DFT results

Formula	Space group	Functional	Result
C10H4N2S2	#2	r2SCAN+rVV10	bulk over shear modulus 2.84; longitudinal sound speed 3.70 km/s; transverse sound speed 1.81 km/s; mean sound speed 2.03 km/s; Debye temperature 263 K; minimum lattice thermal conductivity 0.77 W/(m K)
HgNa4P2	#166	r2SCAN+rVV10	electron mass (in the ab plane) 0.60 m_e; electron mass (along c) 1.1 m_e